Computed values

| Formula | Case | Theory | Remark | Result |
|---|---|---|---|---|
| OH-terminated amorphous SiO₂ (4.1 OH nm⁻²) | band of the symmetric N-C stretch of CH3 bonded to N (one mode per cell) at the reacting site before the step O-H* + O-SiMe2(NMe2)* → (O)2SiMe2* + HNMe2 (earlier: SiMe2(NMe2)2 binds at O-H and loses NMe2 as HNMe2), supercell cross-section 1.5 nm² | r²SCAN+rVV10 | one small patch, and a learned potential made the glass | mean length of the stretching bonds 1.469 Å; Cartesian force constant between the bond's two atoms (along the bond) 18.8 eV/Å²; share of the named motion in the band 55 % |
| amorphous mixed oxide of indium, gallium and zinc in the atomic proportions 1:4:1 | Zn atom (bonded to 5 O; 2.64 Å from the defect) at interstitial H (charge +1; as a hydroxyl; nearest metals Ga at 2.3 Å, Ga at 2.4 Å, Zn at 2.5 Å, Zn at 2.6 Å and Ga at 3.1 Å) | LAK on r²SCAN geometries | such values missed their lab check; a learned potential made the glass | quadrupole coupling C_Q of ⁶⁷Zn 10.2 MHz |